Calculated properties

Within HSE06, Cu3Ni (No. 139) is found to have a DOS near EF (about ±0.2 eV) of 0.295 states/eV per atom and a mean magnitude of the group velocity on the Fermi surface of 8.537 10⁵ m/s.

Pb2Mn2S3Te (No. 6) was studied in r2SCAN (remark: not the ground state), where its volume per atom equals 28.7 Å³/atom.

Within HSE06, Mg2Cd2Te3S (No. 8) is found to have a CBM effective mass of 0.17 m0.

SrAg2S2 (No. 141) (uniaxial strain ∥ [110]: +2%) was studied in PET-OMat-S (machine-learned potential), where its strain energy equals 0.946 meV atom⁻¹ and its uniaxial stress (tension positive) equals 0.611 GPa.

Within PBEsol, ScCo2Zr (No. 225) is found to have a min. optical phonon freq. at Γ (imag. as negative) of 156.7 cm^-1.

Mg6Hf2ZrIn3 (No. 12) was studied in HSE06, where its ΔEf equals -0.17 eV per atom.

Within PBEsol, Cs2MgPbSe2S2 (No. 5) (remark: doubtful) is found to have a CBM effective mass of 0.41 m0.

D022 VAl3 (under biaxial strain of +0.5% in the (110) plane) was studied in HSE06, where its min. optical phonon freq. at Γ (imag. as negative) equals 223.7 cm^-1.

Within PBEsol, Au2InSn (R3m) (remark: without LO-TO splitting) is found to have a highest optical phonon frequency at Γ of 140 cm^-1.

Within LDA, Mo2C (No. 164) is found to have a DOS near EF (about ±0.2 eV) of 0.487 states/eV per atom and a mean magnitude of the group velocity on the Fermi surface of 6.236 10⁵ m/s.

CuZnAs (No. 186) was studied in LDA, where its min. optical phonon freq. at Γ (imag. as negative) equals 27.40 cm^-1.

Within PBEsol+DMFT, NiPd2Zn (No. 225) is found to have a maximum PM-phase persistent d-shell moment of 0.834 μ_B, a maximum equal-time d-shell moment of 1.025 μ_B and a quasiparticle mass enhancement 1/Z of 8.160.

Within vdW-DF-C09, BaTiP2S8 (No. 147) (under biaxial strain of +3% in the (0001) plane) is found to have a strain energy of 11.82 meV atom⁻¹ and an avg. in-plane stress (+ = tension) of 2.836 GPa.

VGeO4 (No. 82) (uniaxial strain ∥ [001]: -3%) was studied in LDA, where its net magnetization equals 0.17 μB/atom.

BaCu2As2 (P4/nmm) (+3.6% shear strain between [001] and [100]) was studied in PET-OMAD-S (machine-learned potential) (remark: without LO-TO splitting), where its highest optical phonon frequency at Γ equals 193 cm^-1.

HfOsCoGa (F-43m) was studied in PET-OMat-S (machine-learned potential), where its longitudinal wave speed cL in a polycrystal equals 4.595 km s⁻¹, its transverse acoustic velocity vT in polycrystalline form equals 2.347 km s⁻¹ and its Debye temperature (elastic) equals 318.6 K.